| compound | symmetry | system | functional | remark | result | expt. |
|---|---|---|---|---|---|---|
| trigonal ZrSiC$_2$ | P3m1 | - | DFT (PBE) | - | a-axis length 3.342 Å; lattice constant c 11.13 Å; ρ$_{calc}$ 4.420 g cm⁻³; mean distance to the closest neighbouring atom 1.991 Å; minimum first-shell distance around Si 1.859 Å; longest center-to-vertex distance in the Si coordination polyhedron 2.013 Å | - |
| orthorhombic Sc$_3$CoC$_4$ | Immm | under uniaxial strain of -1% in the [100] direction | r2SCAN meta-GGA | - | D(E) averaged from about 0.2 eV below to about 0.2 eV above E$_F$ 0.346 states/eV per atom; strain-induced change in total energy 0.989 meV per atom; uniaxial stress (+ tensile, − compressive) -2.664 GPa | - |
| ZrN | P63/mmc | +1% uniaxial strain along [0001], other dimensions held | AM05 | - | calculated band gap 0.0 eV | unstrained ZrN (phase not stated): band gap = 0 eV (metallic, no gap) |
| trigonal In$_2$GaP$_3$ | P3m1 | under uniaxial strain of +1.5% in the [0001] direction | DFT (PBEsol) | - | average volume per atom 24 Å3/atom | - |
| FePd | Pm-3m | - | SCAN | not the ground state | magnetic moment 1.8 μB/atom | FePd (disordered fcc, Fm-3m): saturation moment per atom = 1.5 μB (298 K, atomically disordered) |
| monoclinic Fe3Se4 | C2/m | no spin | r2SCAN meta-GGA | - | D(E) averaged from about 0.4 eV below to about 0.4 eV above E$_F$ 0.841 states/eV per atom | - |
| GaIn3O6 | R3 | - | WC | doubtful: it includes the strain energy of another functional's geometry | ΔH$_f$ -1.7 eV per atom | - |
| Ba2SbTaO6 | P4/mmm | - | DFT (PBE) | doubtful: it includes the strain energy of another functional's geometry | ΔH$_f$ -2.4 eV per atom | - |
| cubic TmNiP | F$\bar{4}$3m | - | WC | doubtful: the run may have ended in a false, metastable or unconverged electronic or spin state | magnetic moment 0.6 μB/atom | - |
| orthorhombic MnNi$_2$Zn | Pmmm | +1.5% [010]/[100] shear strain | r2SCAN+rVV10 | - | D(E) averaged from about 0.2 eV below to about 0.2 eV above E$_F$ 0.358 states/eV per atom; Fermi velocity averaged over the Fermi surface 5.792 10⁵ m/s; electron spin polarization in an energy window around E$_F$ -0.53 %; largest local magnetic moment (spin contribution) 3.726 μ_B | - |
| Mo4SeS7 | Cm | +1.5% biaxial strain in the (001) plane | GFN1-xTB (tight binding) | doubtful: it relaxed to a cell whose proportions differ from the given one's by over 8% | electron band mass 0.81 m₀ | - |
| monoclinic ScSbTe$_3$ | C2/m | - | r2SCAN+D3(BJ)-ATM | doubtful: it includes the strain energy of another functional's geometry | ΔH$_f$ -0.7 eV per atom | - |